First-principles data

[PET-OMat-S (machine-learned potential)] rhombohedral AlB6P7 (R3, rhombohedral): elastic tensor component C44 = 106.0 GPa, Poisson's ratio (Hill) = 0.163, Vickers hardness (empirical model) = 17.60 GPa, isotropic aggregate V_P = 10.09 km s⁻¹, aggregate shear-wave velocity V_S = 6.407 km s⁻¹, Debye temperature from elastic constants = 894.6 K
[SevenNet-l3i5 (machine-learned potential)] hexagonal barium nickel germanide BaNi2Ge (P63/mmc, hexagonal): elastic tensor component C44 = 11.84 GPa, Poisson's ratio (Hill) = 0.348, isotropic aggregate V_P = 3.970 km s⁻¹, aggregate shear-wave velocity V_S = 1.918 km s⁻¹, Debye temperature from elastic constants = 232.0 K
[PET-OMat-S (machine-learned potential)] Hf2N2Se (P63/mmc): elastic tensor component C44 = 80.47 GPa, Poisson's ratio (Hill) = 0.299, isotropic aggregate V_P = 5.076 km s⁻¹, aggregate shear-wave velocity V_S = 2.718 km s⁻¹, Debye temperature from elastic constants = 366.1 K
[MACE-MPA-0 (machine-learned potential)] trigonal yttrium scandium selenide YSc2Se3 (P-3m1, trigonal): elastic tensor component C44 = 59.77 GPa, Poisson's ratio (Hill) = 0.282, isotropic aggregate V_P = 4.756 km s⁻¹, aggregate shear-wave velocity V_S = 2.622 km s⁻¹, Debye temperature from elastic constants = 312.1 K